r2SCAN on HSE06 geometries gives the vacancy–In complex (VN–InGa) in wurtzite gallium nitride (space group No. 186) (charge +2, spin 1/2, about Cs symmetry, nucleus: Ga with 4 N at 1.92 to 1.99 Å, 6.33 Å from the atom with the most spin, mean of 2 alike) (remark: rough, as it's sensitive to the k-mesh; the isotropic part lacks core polarization; in a test radical the isotropic part was over 25% off the all-electron value) an isotropic ⁶⁹Ga hyperfine coupling a of 17.0 MHz and an axial ⁶⁹Ga hyperfine coupling b (A∥ = a + 2b) of 1.13 MHz.